Q: What does r2SCAN give for Sc2Ga2Al5 (P4/mmm)?
A: The magnetic moment per atom is 0.0 μB/atom.